First-principles data

When an ordered monolayer of the carboxylic acid C7H6O2 (R-COOH → RCOO* + ½ H2, R = phenyl) on bare WC(0001), ending in W (2-molecule cell, 4.55 molecules/nm²) is calculated with BEEF-vdW on rev-vdW-DF2 geometries (remark: this kind of calculation missed its lab check; such changes were mostly too negative), the ΔWF upon coating is -1.78 eV. When a C atom (in a molecule with no bond to the surface; bonded to 2 O and C) of intact adsorbed EtCOOH on hydroxylated α-Al2O3(0001), with 15.3 bridging OH per nm² (coverage 0.73 per nm²) is calculated with r2SCAN on r2SCAN+rVV10 geometries, the C Bader charge (ground state) is 1.64 e. When C on La's site in hexagonal La2O3 in P-3m1 (net spin 1 μB at charge +2 and 0 μB at charge +1) is calculated with hybrid DFT (HSE06) (remark: the same atoms are lower as another defect; such barriers missed their lab check, and real ones can be far lower), the classical activation energy for electron capture at charge +2, from the CC diagram is 1.08 eV. When wurtzite GaN with Zn on 8.33% of the cation sites and Ti on 8.33% of the cation sites ((0001) film at -2% biaxial strain, one quasi-random Ga40Zn4Ti4N48 cell, lowest unconstrained path found for polarization reversal in 48 formula units) is calculated with r2SCAN+rVV10 (remark: not checked against measurements), the activation barrier for ferroelectric switching is 116.3 meV per formula unit. We ran hybrid DFT (HSE06) on C on Si's site with added F near the interface of nitrided SiO2 on the polar faces of 4H-SiC (interface 1, nitrided SiO₂ against the Si face ((0001)) of 4H-SiC, 3.2 Å into the 4H-SiC) (remark: one site in one model; not checked against measurements) and found that its E_bind of F (isolated-atom reference, positive = stable against loss of the atom), same charge 0 with and without the atom is 1.62 eV, its E_bind of F (isolated-atom reference, positive = stable against loss of the atom), same charge -1 with and without the atom is 1.91 eV, its binding energy with respect to free atomic fluorine for a mid-gap Fermi level in 4H-SiC (positive means favourable) is 1.62 eV and its F removal energy referenced to the free atom at EF = Ev + Eg of 4H-SiC (positive if bound) is 1.91 eV. When a vacuum-separated Hf₀.₅Zr₀.₅O₂ (100) slab containing 8 cation planes and constructed from the tetragonal structure (space group P42/nmc) (indexed with a = 3.6 Å, b = 3.6 Å, c = 5.2 Å, alternating Hf/Zr layers, coverage of 3 H₂O per 37 Å² surface cell on each side) is calculated with LDA on r2SCAN+rVV10 geometries (remark: the same calculation in r2SCAN+rVV10 missed its lab check; the bare film is only metastable; it may have no barrier to the lower form; only metastable), the adsorption energy per H₂O relative to the bare film (negative if favorable) is -1.812 eV. We ran PBEsol ΔSCF on r2SCAN+rVV10 geometries on a Ru atom (bonded to 4 O) of intact adsorbed RuO4 on Si₀.₅Ge₀.₅(100)-2×1 with 1 ML of Cl (one on every dimer atom) (adsorbed at an areal density of 0.82/nm²) (remark: not checked against measurements; one random arrangement of the alloy; at best metastable, as a reacted form is lower; a bond of the surface opens; less sure, as electrons probably drifted into a level that the hole pulls down; less sure for a transition metal in a compound) and found that its Ru 3d5/2 core-level shift with respect to Ru bound to 4 O atoms in gaseous RuO₄ is -5.75 eV. When O_N–Sc_Al in AlN (ground-state structure at each charge state q) is calculated with hybrid DFT (HSE06) (remark: not checked against measurements), the hydrostatic strain-induced shift in formation energy for charge state q = +1 at ΔV/V = -1.5%, with EF at the valence band maximum is 111 meV, the hydrostatic strain-induced shift in formation energy for charge state q = +1 at ΔV/V = +1.5%, with EF at the valence band maximum is -108 meV, the strain-induced shift in formation energy under -2% in-plane biaxial strain on (001), q = +1, EF = E_VBM is 149 meV, the strain-induced shift in formation energy under +2% in-plane biaxial strain on (001), q = +1, EF = E_VBM is -166 meV, the formation enthalpy change of the defect in charge state +1 with uniaxial loading along [100] to -1% strain, preferred orientation, Fermi energy at the valence-band edge is 2 meV and the formation enthalpy change of the defect in charge state +1 with uniaxial loading along [100] to +1% strain, preferred orientation, Fermi energy at the valence-band edge is -37 meV. When the reaction CoCp(CO)2* → CoCp(CO)* + CO* on Co/Si-terminated CoSi(100) precovered with 15.4 H per nm² (slab area 1.56 × 10⁻¹⁴ cm² per cell) is calculated with optB88-vdW//rev-vdW-DF2 (remark: the same calculation in rev-vdW-DF2 missed its lab check on clean surfaces' barriers; the barrier may be too high, as the path starts above the reactants' lowest state), the activation energy from the adsorbed reactant is 0.77 eV, the transition-state energy relative to the gas-phase reactant is -0.72 eV and the difference in gas-referenced transition-state energy between the covered and clean surfaces (covered − clean) is 1.19 eV. We ran HSE06 + transition-state theory with a kT/h prefactor on a Si dangling bond bonded to two Si atoms and one Ge atom near the interface of a HfO₂/SiO₂ gate stack on strained Si₀.₇₅Ge₀.₂₅(001), Si₀.₇₅Ge₀.₂₅ at the in-plane lattice constant of Si (0.4 Å into the Si0.75Ge0.25 from interface 1, the upper (001) face of Si0.75Ge0.25 against SiO2, total charge 0, reaction: Si-H + HF → Si-F + H2) (remark: one path at one site in one model; not checked against measurements) and found that its zero-point-corrected log10 of the reverse reaction rate in s⁻¹ at 125 °C is -18.6 and its zero-point-corrected log10 of the reverse reaction rate in s⁻¹ at 400 °C is -5.5. We ran r2SCAN+rVV10 on a 6-atom Al cluster on bare C54-TiSi2(001) (remark: the thin slab distorts; the surface is metastable, as it has a lower form; this method missed its lab check; reactions weren't searched for, so a lower one may exist) and found that its energy of the surface-bond-breaking configuration relative to the lowest-energy intact configuration is 0.01 eV. We ran DFT (r2SCAN) on an O vacancy with added H near the interface of amorphous SiO2 on amorphous InGaZnO4 (5.6 Å into the amorphous SiO2 from interface 2) (remark: one site in one model; shallow levels aren't counted; the passivant doesn't stay bonded at the defect) and found that its stable charge state q at EF = EV (amorphous InGaZnO₄) is 3 e and its q(EF = E_CBM), a-InGaZnO₄ is 1 e. We ran r2SCAN+rVV10 on one Ne atom in glassy MgAl₂O₄ (at one cell's bottleneck, in a ring of 2 Al, 2 Mg and 4 O atoms, centred 1.86 Å from the nearest atom of the undisturbed glass, closest contact Ne to Al 2.13 Å) (remark: a learned potential made the glass) and found that its jump length across the barrier is 3.9 angstrom, its largest shift in position of a glass atom from before to after the hop is 0.2 angstrom, its single-hop migration barrier from the shallower site (coarser settings) is 0.86 eV and its single-jump Ea from the more stable side (coarser settings) is 2.25 eV. We ran DFT (LDA) on a 6-layer stack of BN in Ab Bc Ab Bc Ca Ab stacking (sites labeled bottom to top, uppercase for anions and lowercase for cations) (remark: not checked against measurements) and found that its cell parameter a (kept at the isolated-layer value) is 2.489 angstrom, its electrostatic potential step Δφ across the slab (vacuum above minus below) is 446.4 mV and its out-of-plane 2D polarization (positive upward) is 3.953 pC/m. When a surface N atom (bonded to 2 H and Si, and to Fe of the adsorbate; donating an H bond to N; level with the adsorbate-free surface's top heavy atom) beside the adsorbed product of the step Fe(CO)5 → Fe(CO)4* + CO on β-Si3N4(0001) with 6.0 NH2 and 6.0 NH per nm² (coverage 0.67 per nm²) is calculated with PBEsol ΔSCF on r2SCAN+rVV10 geometries (remark: its lab check passed, but had no case like this; the product may have lower forms; less sure, as electrons probably drifted into a level that the hole pulls down), the BE(N 1s) relative to E_vac of the surface prior to adsorption (single-line experimental calibration) is 402.68 eV and the N 1s binding energy shift relative to the substrate peak is 2.13 eV. We ran r2SCAN+rVV10 on rev-vdW-DF2 geometries on an ordered monolayer of the alcohol C10H5F17O (R-OH → RO* + ½ H2, R = 1H,1H,2H,2H-perfluorodecyl) on Ir(111) (clean surface) (1-molecule cell, 2.24 molecules/nm²) (remark: not checked against measurements; a thicker slab probably binds a little more strongly) and found that its ΔE_rxn per molecule (vs uncoated surface + gas, negative if favourable) is -0.80 eV. We ran ωB97M-V/SMD//B3LYP-D4 on the second intermediate in the aqueous cleavage of the Si-N bond of SiF3-N(SiH3)2 (a cluster model of silicon nitride) by H3PO4 (no further explicit waters, etchant at 1 mol/L, associative path; at this point: adduct) and found that its Si-N WBO (bond to leaving group) is 0.46, its partial charge on the central Si from IAO population analysis is 2.02 e, its IAO charge q(N) of the leaving atom is -1.10 e and its Wiberg bond order of the new Si–O bond is 0.62. When the reaction Ni(EtCp)2* → Ni(cyclo[C(CHCH3)CHCHCHCH])(EtCp)* + H* on Ni/Si-terminated NiSi(111) precovered with 3.9 CH3 per nm² (slab area 1.54 × 10⁻¹⁴ cm² per cell) is calculated with harmonic transition-state theory on rev-vdW-DF2 (remark: this method missed its lab check on clean surfaces' barriers; may be too fast, as any rise to the separated fragments isn't counted), the log10(kf/s⁻¹) at 200 °C is 4.6, the log10(kf/s⁻¹) at 300 °C is 6.2 and the log10(kf/s⁻¹) at 400 °C is 7.3. We ran PW6B95-D3(BJ)//ωB97X-D3(BJ) on the gas-phase addition MoO2Br2 + H2S → MoO(OH)(SH)Br2 (remark: not checked against measurements) and found that its enthalpy of reaction at 298 K is 17.6 kJ/mol. We ran PBE0-D3(BJ) on r2SCAN+rVV10 geometries on one H2O molecule in glassy MgSiO₃ (lowest-energy site in one cell, centered 1.61 Å from the nearest atom of the pristine glass, shortest contact H–O 1.29 Å) (remark: not checked against measurements; a learned potential made the glass; bonds of the glass change; for the intact gas, which may also react with the glass) and found that its solution energy E_sol (gas-phase reference, negative = bound) is -1.57 eV. We ran LAK on r2SCAN geometries on a Ga atom (bonded to 4 O; 3.59 Å from the defect) at two interstitial H from a split H2 (charge 0; as one H on metal and a hydroxyl; the metals nearest to either H are In at 1.9 Å, In at 2.4 Å, Ga at 2.4 Å, In at 2.5 Å and In at 2.9 Å) in amorphous In-Ga oxide (In:Ga = 3:1) (remark: such values missed their lab check; a learned potential made the glass; the sign means little, as η is near 1) and found that its nuclear quadrupole coupling constant C_Q of ⁷¹Ga is 20.6 MHz. We ran hybrid DFT (HSE06) on the Fᵢ defect in monoclinic ZnGaInO₄ in P2/m (Ga and Zn ordered in rows, charge +2, spin 3/2, about Cs symmetry, nucleus: In with 6 O at 2.14 to 2.25 Å, 7.38 Å from the atom with the most spin, mean of 2 alike) (remark: the sign means little, as η is near 1) and found that its NQCC of ¹¹⁵In is 145 MHz and its EFG asymmetry parameter η is 0.90. We ran DFT (r2SCAN) on Mo diffusion via vacancies in trigonal V₂N in P-31m (replacing vanadium, with a vanadium-site vacancy as its partner) (remark: this method missed its lab check; a lower path may be missing) and found that its Ea for diffusion at constant cv is 2.48 eV. When Zr_Ga–Oᵢ in monoclinic Ga₂O₃ (charge 0, spin 1/2, on the Ga site with 6 O at a mean 2.00 Å, about C1 symmetry, nucleus: Ga with 6 O at 1.86 to 2.18 Å, 3.35 Å from the atom with the most spin) is calculated with r2SCAN on HSE06 geometries (remark: this charge is never the stable one; the isotropic part lacks core polarization; in a test radical the isotropic part was over 25% off the all-electron value), the ⁶⁹Ga isotropic hyperfine coupling is -33.4 MHz and the Ga-69 dipolar hyperfine constant A_dip (A∥ = A_iso + 2A_dip) is 0.87 MHz. When the reaction Ta-O + H2S → Ta-SH + H-O of one molecule with one Ta-O bond in glassy Ta₂O₅ (single reaction site picked for a low TS: breaking bond 1.84 Å, first shell of attacked Ta 6 O, first shell of leaving O 2 Ta, angle at leaving atom 141°) is calculated with transition-state theory on r2SCAN+rVV10 (remark: not checked against measurements; a learned potential made the glass; other bonds change too; may be several orders of magnitude too high; the search is unsure in glasses with a metal; the attacked bond doesn't fully break; a higher saddle may lie on the way; no tunnelling or back reaction), the log₁₀ k_eff (effective rate per bond in s⁻¹, equilibrium with 1 bar gas, 25 °C) is -10.3. We ran r2SCAN+rVV10 on the (010) surface of α-MoO₃ with 7.0 HCl per nm² adsorbed on the clean surface (periodic surface cell, 1.29 nm² in area) (remark: a rebuilt layer, which a real surface needn't reach; the slab may be too thin) and found that its modification-induced vacuum level shift, measured against the potential deep inside the slab is -0.67 eV. We ran r2SCAN + T-matrix on a vacancy on Al's site in zinc-blende AlP in F-43m (charge -3) (remark: not checked against measurements; the defect's scattering is probably a little low; a charged defect's resonance can depend on the cell's size; the change in the bonds probably reaches beyond the atoms calculated; a lower structure may have been missed; this charge state may not be the stable one) and found that its lowest phonon resonance frequency (sharp or broad resonance) in the scattering phase shifts is 4.9 THz. When Y/H co-substituted polar orthorhombic HfO₂, Y at 3.12% of the cation sublattice and H at 1.56% of the anion sublattice (zero stress, single Hf₃₁YO₆₃H SQS cell, homogeneous polarization switching with polar and spacer layers interchanged) is calculated with r2SCAN+rVV10 (remark: not checked against measurements; another path to the same state is lower), the activation barrier for ferroelectric switching is 95.3 meV per formula unit. We ran ωB97M-V//ωB97X-D3(BJ) on the gas-phase abstraction Ru(CH2CHCHCH2)(PhEt) + Br → Ru(cyclo[C(CHCH3)CHCHCHCHCH])(CH2CHCHCH2) + HBr (PhEt: ethylbenzene) (remark: this method missed its lab check on activation energies; the saddle lies below the separated products) and found that its H(TS) − H(separated reactants) at 298 K on the doublet (S = 1/2) surface is -3.5 kJ/mol. When CH₃N(CH)NH₂* dissociation into CH₃NCH* and NH₂* on W(110) is calculated with rev-vdW-DF2 (remark: this method missed its lab check), the activation energy from the adsorbed reactant is 0.28 eV. We ran CCSD(T) with measured sublimation enthalpies on the reaction 1/3 [CuCl]3(g) + 1/2 HCHO(g) → Cu(s) + 1/2 CO(g) + HCl(g) and found that its ΔH(298 K) of reaction is 0.09 eV. We ran B3LYP-D4/C-PCM on the first intermediate in the aqueous cleavage of the Si-Ge bond of SiH-Ge at a corner of a ten-atom cage cut from silicon and capped with H, as on a (111) face, with Si elsewhere (a cluster model of SiGe) by HF2⁻ (3 further explicit waters, etchant at 1 mol/L, associative path; at this point: adduct) and found that its internuclear distance of the scissile Si–Ge bond to the leaving group is 2.545 angstrom, its new Si–F bond length is 1.950 angstrom and its angle of the new bond relative to the bond to the leaving group is 175 degrees.